| compound | symmetry | theory | result |
|---|---|---|---|
| monoclinic indium vanadate | C2/m | DFT-r2SCAN | field gradient Vzz (In) -12.5 ×10²¹ V/m²; field gradient's asymmetry (In) 0.35; quadrupole coupling size (In) 233 MHz; highest NQR line (In) 38.4 MHz; field gradient Vzz (V) 3.41 ×10²¹ V/m²; field gradient's asymmetry (V) 0.66 |
| tetragonal BaRh$_{2}$SnGe | I4mm | DFT-r2SCAN | field gradient Vzz (Ba) -11.2 ×10²¹ V/m²; field gradient's asymmetry (Ba) 0.00; quadrupole coupling size (Ba) 63.7 MHz; highest NQR line (Ba) 31.8 MHz; field gradient Vzz (Rh) -0.37 ×10²¹ V/m²; field gradient's asymmetry (Rh) 0.08 |